Formula & Space group & System & Theory & Result \\
\hline
sodium-doped SnSe with a dopant concentration of 10^19.36 cm⁻³, grown at 500 °C and anion share 1 & - & - & HSE (33% exact exchange) defect energies in mass action & base-10 logarithm of the hole concentration per cm³ 19.43; compensating charge density (log10 of the value in cm⁻³) 15.2; supersaturation expressed as a chemical potential difference -0.0699 eV \\
Zn-MOF-74 with Mn substituted at 3 of the six metal sites and F on the linker rings & - & - & our DFT code (PBE-D4) & E_b(PH₃) 72.1 kJ mol⁻¹; density ρ 1.29 g/cc; largest cavity diameter (LCD) 11.6 Å; pore limiting diameter 10 Å \\
LiInO2 & I41/amd & - & r²SCAN+rVV10 & electron density-of-states effective mass 0.31 m0; m*_e along the lightest axis 0.31 m0; electron effective mass in the heaviest direction 0.32 m0; splitting between the lowest and next conduction bands at the conduction band minimum 3.48 eV; hole density-of-states effective mass 5.46 m0; m_h* along the lightest direction 0.88 m0 \\
ScIrAs & Pnma & - & GGA-PBE & E_f -0.95 eV/atom \\
monoclinic SnThF₆ & P2₁/m & - & r²SCAN+rVV10 & net magnetization 0.00 μB per atom \\
rhombohedral CsC₆ & R3̄m & - & r²SCAN+rVV10 & density ρ 3.62 g/cc; formation energy with respect to competing phases -7 meV/atom; cohesive energy per atom 6.81 eV/atom; density of states at the Fermi level 0.22 per eV per atom \\
CsCu4As2 & P63/mmc & (0001) surface, another cut & r²SCAN+rVV10 & E_surf 0.83 J m⁻² \\
trigonal LaTlO₂ & P3̄m1 & - & r²SCAN+rVV10 & cell volume per atom 19.1 Å³ per atom \\
WSe2: monolayer WSe2 with 2 O added and 1 Se removed, structure 73c4ca & - & - & our DFT code (PBEsol) & total energy change from the initial state 0.53 eV \\
KNa2PO4 & I-42m & - & r²SCAN & separation between the STH level and the top of the valence band 2.39 eV; self-trapping energy for holes 0.96 eV \\
cubic La₈Sb₇ & Fm3̄m & - & r²SCAN & magnetic energy difference ΔE = E_other − E_FM (lowest-energy other order) 3 meV per magnetic atom \\
cubic Ni₆Dy₃Si₂ & Im3̄m & - & r²SCAN & cell volume per atom 15.0 Å³ per atom \\
hexagonal Mo₅Ti₂S₁₃ & P6₃/m & - & r²SCAN & density ρ 4.57 g/cc; formation energy with respect to competing phases 69 meV/atom; cohesive energy per atom 4.87 eV/atom; density of states at the Fermi level 0.29 per eV per atom \\
LaYAl2O6 & Pmc21 & - & r²SCAN & high-frequency dielectric constant ε_∞ (r2SCAN) 4.11 \\
orthorhombic Os₂RuSc₃P₃ & Amm2 & - & r²SCAN & E_f -1.16 eV/atom \\
monoclinic ScOF(100) surface & - & - & r²SCAN & E_surf 0.86 J m⁻² \\
silicon (dopant: boron, concentration: 10^20.63 atoms/cm³, growth temperature: 900 °C) & - & - & VASP (PBEsol) & base-10 logarithm of the hole concentration per cm³ 20.63; acceptor ionisation energy 0.0263 eV; log10 concentration at the solubility limit (at./cm³) 19.70; supersaturation expressed as a chemical potential difference 0.376 eV \\
20 µm, 4×10¹⁵ cm⁻³ doped 2H-Al₃GaN₄ drift layer & - & - & PBE bands corrected to HSE06 with PBE electron-phonon scattering, in an energy-diffusion equation & E-field for an electron avalanche coefficient of 10⁴ cm⁻¹ 6.00 MV/cm \\
CsSrCu4Si2 & P63/mmc & - & r²SCAN+rVV10 & density ρ 5.12 g/cc; cohesive energy per atom 3.81 eV/atom; density of states at the Fermi level 0.154 per eV per atom \\
double perovskite BiNaCs₂Cl₆(110) surface & - & against: GaAs & band alignment (HSE06, as a correction to r²SCAN+rVV10) & HSE06 conduction band offset relative to GaAs 1.14 eV; HSE06 VBO for holes coming from GaAs 2.10 eV; minimum band offset relative to GaAs (HSE06) 1.14 eV \\
TiN-gated stack (high-k: 1.2 nm HfO₂, IL: 0.5 nm SiO₂) with the O plane co-doped with 2 C and 1 N & - & - & VASP (PBE) & gate threshold voltage 0.285 V; channel charge density 8.70 10¹²/cm²; gate effective work function 4.47 eV \\
trigonal Pt₂ZrP₂ & P3̄m1 & - & r²SCAN & E_f -0.89 eV/atom \\
cubic Nb₃P₄S₃(110) surface & Im3̄m & - & r²SCAN & E_surf 0.67 J m⁻² \\
ZrPtZn2 & Fm-3m & - & r²SCAN & density ρ 11.11 g/cc; cohesive energy per atom 4.17 eV/atom; density of states at the Fermi level 0.319 per eV per atom \\